compound	space group	case	functional	remark	result
Pd3Au2Zn4	C2/m, monoclinic	197Au Mössbauer spectroscopy	r2SCAN	-	Au quadrupole splitting 1.39 mm/s; electric field gradient Vzz at Au 12.9 ×10²¹ V/m²; asymmetry parameter of the electric field gradient at Au 0.28
zirconium molybdate (ZrMo2O8)	C2/m, monoclinic	niobium atom occupying a molybdenum lattice site, in the growth that favours it most	r2SCAN+rVV10 with HSE06 band edges	-	energy of defect formation with the Fermi level at the gap centre 1.56 eV
amorphous antimony-selenium (16 at.% Sb and 84 at.% Se)	-	-	r2SCAN+rVV10	-	CN_avg 2.180; ΔE_form -0.020 eV/atom
LaIrC2	Cc	193Ir Mössbauer spectrum	r2SCAN	-	Ir quadrupole splitting 8.66 mm/s; electric field gradient Vzz at Ir 55.8 ×10²¹ V/m²; asymmetry parameter of the electric field gradient at Ir 0.21
TiPtSn (110)/BiInO3 (010) stack	-	-	r2SCAN+rVV10 with HSE06 band edges	-	ΔEc (TiPtSn relative to BiInO3) -0.75 eV
VNi3Al2	P4/mmm, tetragonal	-	r2SCAN	-	Néel temperature TN 137 K; fastest spin-wave speed 2.0 km/s
BaMnC	P4/nmm	-	r2SCAN+rVV10	-	electric field gradient Vzz at Ba -19.9 ×10²¹ V/m²; asymmetry parameter of the electric field gradient at Ba 0.00; Ba quadrupolar coupling constant CQ (absolute value) 114 MHz; highest ν_NQR(Ba) 56.8 MHz; electric field gradient Vzz at Mn 5.32 ×10²¹ V/m²; asymmetry parameter of the electric field gradient at Mn 0.00
AgAu2GeTe4	I-42m, tetragonal	-	r2SCAN+rVV10	-	electric field gradient Vzz at Au -1.78 ×10²¹ V/m²; asymmetry parameter of the electric field gradient at Au 0.00; Au quadrupolar coupling constant CQ (absolute value) 23.6 MHz; highest ν_NQR(Au) 11.8 MHz
Ba4S	Pm-3m, cubic	-	r2SCAN+rVV10	-	number of electrons outside the atoms per formula unit 0.36
barium orthovanadate (Ba3V2O8)	R-3m, rhombohedral	molybdenum atom occupying a vanadium lattice site, in the growth that favours it most	r2SCAN with HSE06 band edges	-	energy of defect formation with the Fermi level at the gap centre -1.13 eV
Sr2TiPd4Sb3	P-4m2, tetragonal	-	r2SCAN	-	average spin moment per Ti atom including induced moments 1.29 μ_B
La2Au3Si	Fmmm	-	r2SCAN	-	electric field gradient Vzz at Si -0.59 ×10²¹ V/m²; asymmetry parameter of the electric field gradient at Si 0.59
MgMn3Ru3As4	P-6m2, hexagonal	-	r2SCAN+SOC	-	Mn orbital magnetic moment (spin quantization axis along c) 0.025 μ_B; Ru orbital magnetic moment (spin quantization axis along c) 0.016 μ_B; mL(Mn) with spins along the a direction 0.020 μ_B; mL(Ru) with spins along the a direction 0.013 μ_B
Hg2CdGeF6	C2/m	-	r2SCAN+rVV10	-	electric field gradient Vzz at Hg 3.97 ×10²¹ V/m²; asymmetry parameter of the electric field gradient at Hg 0.29; Hg quadrupolar coupling constant CQ (absolute value) 37.2 MHz; highest ν_NQR(Hg) 18.8 MHz
calcite-type chromium borate	-	-	GW (G0W0@r2SCAN)	-	separation of the spin-resolved conduction band edges Ec↑ and Ec↓ 0.35 eV
Ti2GaC (0001)/K3Bi (0001)	-	-	r2SCAN+rVV10 with HSE06 band edges	this method failed a lab check: a barrier's change between two metals on one substrate	barrier height ΦBn -0.22 eV; barrier height ΦBp 0.28 eV
NbIr (100)/ZnGa2O4 (100) stack	-	-	r2SCAN+rVV10	this method failed a lab check: work of separation	W_sep 3.01 J m-2
SrPtSn2Si	I4mm	-	r2SCAN	-	electric field gradient Vzz at Pt -12.0 ×10²¹ V/m²; asymmetry parameter of the electric field gradient at Pt 0.00
Sb(0001) on B-ended ReB2(0001) (rhenium diboride structure)	-	-	r2SCAN+rVV10	-	separation between the metal and substrate slabs 2.88 Å
theta-aluminum fluoride	-	germanium atom occupying an aluminum lattice site, site 2c at 0.25 0.25 0.09, in the growth that favours it most	r2SCAN with HSE06 band edges	-	formation energy in the 0 charge state with the Fermi level at the valence band maximum 1.58 eV
Pd4Pt	I4/m, tetragonal	-	r2SCAN+SOC	-	Pd orbital magnetic moment (spin quantization axis along c) 0.025 μ_B; Pt orbital magnetic moment (spin quantization axis along c) 0.233 μ_B; mL(Pd) with spins along the a direction 0.025 μ_B; mL(Pt) with spins along the a direction 0.233 μ_B
HfZr2Se6	P-3m1, trigonal	-	r2SCAN+SOC	The undoped crystal's own electrons and holes change the coefficient by 10 μV/K or more up to 10¹⁸ per cm³ at 600 K and up to 10¹⁹ at 900 K, and the second set's often at heavier doping and lower temperature too. Those values hang on the gap, and on giving electrons and holes the same relaxation time. r2SCAN usually makes a gap too narrow. HSE06 gives these bands a gap of 0.82 eV	undoped c-axis Seebeck coefficient at 300 K 824 μV K⁻¹; undoped c-axis Seebeck coefficient at 600 K 523 μV K⁻¹; undoped c-axis Seebeck coefficient at 900 K 404 μV K⁻¹
BaAgBiSe3	P21/m, monoclinic	-	r2SCAN+SOC	The undoped crystal's own electrons and holes change the coefficient by 10 μV/K or more up to 10¹⁸ per cm³ at 600 K and up to 10¹⁹ at 900 K, and the second set's often at heavier doping and lower temperature too. Those values, of which some even have their sign reversed, hang on the gap, and on giving electrons and holes the same relaxation time. r2SCAN usually makes a gap too narrow. HSE06 gives these bands a gap of 1.00 eV	thermoelectric power of the undoped crystal at 300 K with density-of-states scattering -1042 μV K⁻¹
BiMgVO5	P21/c, monoclinic	lead atom occupying a bismuth lattice site, in the growth that favours it most	r2SCAN with HSE06 band edges	-	energy of defect formation with the Fermi level at the gap centre 0.35 eV